DFT results

rhombohedral ordered Mg$_{0.4}$Zn$_{0.6}$S (R3m), Li substituting for Mg (LiMg) (site 2 of 2), 1 in 8
functional: r2SCAN
lattice constant a: 3.866 Å
unit cell dimension c: 47.84 Å
average bond length at the dopant site (4 nearest neighbors): 2.377 Å
lattice volume change on a per-atom basis: -0.721 %

trigonal ordered W$_{0.5}$Mo$_{0.5}$N (P3m1), S substituting for N (SN) (site 3 of 4), under -1.6% of biaxial strain in the (0001) plane, 25% S
functional: PBE
lattice constant a: 2.812 Å
unit cell dimension c: 12.56 Å
average bond length at the dopant site (6 nearest neighbors): 2.524 Å
lattice volume change on a per-atom basis: 8.012 %

hexagonal BiTaN$_2$S (P$\bar{6}$m2)
functional: PET-MAD-S 1.6 (machine-learned potential)
formation energy from the elements: -0.5 eV atom⁻¹

monoclinic ordered In$_{0.25}$Ga$_{0.25}$Al$_{0.5}$N (Cm)
functional: HSE06
calculated widest gap in the density of states around E$_F$: 2.984 eV
calculated energy gap between occupied and unoccupied states: 2.984 eV

tetragonal TiRuNiAl (P4mm)
functional: PBE
remark: doubtful: it includes the strain energy of another functional's geometry
formation energy from the elements: -0.6 eV atom⁻¹

monoclinic GaAlO$_3$(110) surface (C2/m), 5.8 Å film
functional: PBEsol
E$_{vac}$ − E$_{CBM}$: 4.1 eV

tetragonal ordered CuGaSe$_{1.5}$S$_{0.5}$ (I4/mmm)
functional: SevenNet-0 (machine-learned potential)
Debye temperature derived from elastic moduli: 313.9 K

rhombohedral CdHgAsI (R3m), neutral I-on-Hg antisite defect (IHg), 28-atom cell, from the pure elements
functional: PBE
E$_f$: -0.2 eV

monoclinic CoNi$_6$(100) surface (C2/m), 5.0 Å film
functional: PET-OMat-S (machine-learned potential)
surface energy γ: 2.3 J m⁻²

vacancy-ordered double perovskite Cs$_2$PtBr$_6$(110) surface, 15.0 Å film
functional: PBEsol
E$_{vac}$ − E$_{CBM}$: 5.0 eV

smithsonite (ZnCO$_3$) (R$\bar{3}$c), Sb substituting for Zn (SbZn), 1 in 8
functional: LAK
total spin magnetic moment of the cell: 1 μB
largest on-site spin moment: 0.361 μB

hexagonal ordered TaAs$_{0.5}$P$_{0.5}$(11$\bar{2}$0) surface (P$\bar{6}$m2), 8.4 Å film
functional: PBE
electronic density of states near the Fermi level (within about 0.2 eV): 0.461 states/eV per atom

LiBiCl4 (C2/m), sheet, 2 layers
functional: PBE+D3(BJ)
ionization potential (IP): 7.5 eV

MoPO₅ (P4/n)
functional: r2SCAN
total magnetic moment per atom: 0.1 μB/atom

monoclinic GeSi$_2$N$_4$ (Pm), neutral missing N atom (VN) (site 5 of 8), 28-atom cell
functional: MS2
remark: doubtful: the moment doesn't fit the electron count, so bands are partly filled on this k-mesh
calculated widest gap in the density of states around E$_F$: 1.508 eV
calculated energy gap between occupied and unoccupied states: 0.000 eV

orthorhombic Fe$_2$PtNi (Cmmm), Co substituting for Ni (CoNi), 12.5% Co
functional: LDA
electronic density of states near the Fermi level (within about 0.4 eV): 0.861 states/eV per atom
spin polarization near the Fermi level: -46.26 %
total spin magnetic moment of the cell: 52.92 μB
largest on-site spin moment: 2.764 μB

tetragonal MnCoPdNi$_5$ (P4/mmm)
functional: PBEsol
volume: 11 Å³/atom

W2B (I4/mcm), (101) surface, 7.3 Å film
functional: SevenNet-l3i5 (machine-learned potential)
surface energy γ: 3.6 J m⁻²

L12 Fe3Pt (Pm-3m), (111) surface, 8.5 Å film
functional: LDA (VWN)
total magnetic moment per atom: 2.1 μB/atom

zinc blende GaN(110) surface, 8.0 Å film
functional: PBE
avg. NN distance r$_{NN}$: 1.922 Å
distance between the top and bottom atomic planes of the slab: 6.497 Å
shortest interatomic distance d$_{min}$: 1.863 Å

orthorhombic ZrSiN$_2$F$_2$ (Fdd2)
functional: PBEsol
lowest ω$_{opt}$(Γ) (< 0 if imaginary): 39.16 cm⁻¹

monoclinic Sn$_2$PbGe$_5$Te$_2$Se$_6$ (Cm)
functional: r2SCAN+rVV10
calculated electronic band gap: 0.9 eV

monoclinic YTaO$_4$(010) surface (P2/c), 16.1 Å film
functional: LDA
avg. NN distance r$_{NN}$: 1.943 Å
distance between the top and bottom atomic planes of the slab: 15.20 Å
shortest interatomic distance d$_{min}$: 1.824 Å

Ir3Al (Pm-3m), neutral Ir-on-Al antisite, 32-atom cell
functional: LDA
electronic density of states near the Fermi level (within about 0.4 eV): 0.854 states/eV per atom

rhombohedral TaNbCN(11$\bar{2}$0) surface (R3m), 4.7 Å film
functional: PBEsol
avg. NN distance r$_{NN}$: 2.130 Å
distance between the top and bottom atomic planes of the slab: 3.176 Å
shortest interatomic distance d$_{min}$: 2.066 Å

cubic Na$_2$CdSi(110) surface (F$\bar{4}$3m), 7.4 Å film
functional: MACE-MPA-0 (machine-learned potential)
surface energy γ: 0.4 J m⁻²

monoclinic ordered Mg$_{0.6}$Zn$_{0.4}$O (C2/m)
functional: HSEsol
calculated widest gap in the density of states around E$_F$: 4.042 eV
calculated energy gap between occupied and unoccupied states: 4.042 eV

trigonal H$_2$CdO$_2$ (P$\bar{3}$m1)
functional: HSE06@PBE
calculated smallest valence-to-conduction band gap at the same k-point: 3.633 eV

rhombohedral Cs$_2$HF(11$\bar{2}$0) surface (R$\bar{3}$m), 4.4 Å film
functional: PBE
E$_{vac}$ − E$_{CBM}$: 0.7 eV

Cd2Hg2SeTe3 (P3m1), (11-20) surface, 6.8 Å film
functional: AM05
calculated electronic band gap: 1.6 eV

monoclinic PtPdNi$_2$Si$_4$ (Pm), neutral Si-on-Pt antisite defect (SiPt), 32-atom cell, from the pure elements
functional: PBE
E$_f$: 3.0 eV

monoclinic Sb$_6$STe$_8$ (C2/m)
functional: SCAN
calculated electronic band gap: 0.0 eV